Formula, Space group, System, Functional, Remark, Result, lab value
Ca2TaO4, I4/mmm, -, LDA, -, DOS within ~0.2 eV of E_F 0.315 states/eV per atom, -
nitronium nitrate (dinitrogen pentoxide), -, at 2 GPa, evGW@r2SCAN, -, calculated E_g (direct) 7.362 eV, -
Zr2PdNiCu2In2, P-4m2, -, PET-OMat-S (machine-learned potential), -, B_0 126 GPa, -
alpha-NbO2, I41/a, at 6 GPa, AM05, -, calculated energy band gap 0.34 eV, NbO2 (I41/a) at ambient pressure: band gap 0.88 eV
RhPdIn2, Pm-3m, -, GGA-PBEsol, -, atomic volume 16.7 Å3/atom, -
ZrMn2Pd9, P4/mmm, -, OFR2, -, net magnetic moment μ 0.72 Bohr magnetons per atom, -
Ag2AuCu5, Imma, -, r²SCAN, -, formation energy 0.05 eV per atom, -
indium (In), I4/mmm, uniaxial strain ε = +2% along [001], r²SCAN, -, DOS within ~0.2 eV of E_F 0.400 states/eV per atom; average Fermi velocity 16.46 10⁵ m/s, -
TiMn4Al, F-43m, -4.5% (111) biaxial strain, CHGNet 0.3.0 (machine-learned potential), -, atomic volume 11.9 Å3/atom, -
Rh4CoSi2, R-3m, parallel spin configuration, HLE17, -, net magnetic moment μ 0.35 Bohr magnetons per atom, -
CO14, R-3m, -, rVV10, doubtful: two programs disagree under rVV10, calculated energy band gap 3.37 eV, -
CaZnOTe, P63mc, at the lattice parameters of SrZnOTe, GGA-PBEsol, -, G_H 16.62 GPa; VRH-averaged elastic modulus E 42.25 GPa; elastic constant C11 74.41 GPa; elastic constant C12 29.09 GPa; elastic constant C13 9.20 GPa, -
IrNiCu5, Cm, -, GGA-PBEsol, -, DOS within ~0.2 eV of E_F 0.597 states/eV per atom, -
Mg2HfAu2Ga2, R-3m, -, r²SCAN, -, atomic volume 18.5 Å3/atom, -
Mg2AgAlS4, I-4, -, r²SCAN, -, calculated energy band gap 2.90 eV, -
VTiAs2, Pmc21, on the lattice of VCrAs2, PBEsol+SOC, -, DOS within ~0.2 eV of E_F 0.718 states/eV per atom, -